DFT results

Q: What does r2SCAN give for Nb4C3N in P2/c?
A: The ΔH<sub>f</sub> is -0.79 eV/atom.

Q: What does r2SCAN+rVV10 give for C<sub>4</sub>H<sub>32</sub>Ca<sub>3</sub>O<sub>26</sub>P<sub>2</sub> in P-1?
A: The ΔH<sub>f</sub> is -1.40 eV/atom.

Task: estimate the r2SCAN result for Nb8Ge in Fmmm.
Answer: ΔH<sub>f</sub> -0.08 eV/atom

Q: What does r2SCAN+rVV10 give for Fr<sub>2</sub>RbCmCl<sub>6</sub> in Fm-3m?
A: The ΔH<sub>f</sub> is -2.43 eV/atom.

Q: What does r2SCAN give for Ni2Ge in P63/mmc?
A: The ΔH<sub>f</sub> is -0.23 eV/atom.
In experiments on Ni2Ge (Pnma), the formation enthalpy is -26.3 kcal/mol (298 K).

Task: estimate the r2SCAN result for Ti<sub>2</sub>Y<sub>2</sub>Ge<sub>2</sub>N in I4/mmm.
Answer: ΔH<sub>f</sub> -1.23 eV/atom

Q: What does r2SCAN give for Zn<sub>2</sub>Au<sub>4</sub>MgLa in R-3m?
A: The ΔH<sub>f</sub> is -0.56 eV/atom.

Task: estimate the r2SCAN result for Au<sub>5</sub>Pd<sub>6</sub>Ti in Cmmm.
Answer: ΔH<sub>f</sub> -0.31 eV/atom

Task: estimate the r2SCAN result for Rh<sub>2</sub>Hf in Pnma.
Answer: ΔH<sub>f</sub> -0.87 eV/atom

Q: What does r2SCAN+U give for K3Cu2FeCl9 in P-3m1?
A: The ΔH<sub>f</sub> is -1.42 eV/atom.

Task: estimate the r2SCAN result for Pd<sub>4</sub>V<sub>2</sub>ZrAs<sub>4</sub> in Pm.
Answer: ΔH<sub>f</sub> -0.59 eV/atom

Q: What does r2SCAN give for NdMn2Si2 (neodymium manganese silicide) in I4/mmm?
A: The ΔH<sub>f</sub> is -0.62 eV/atom.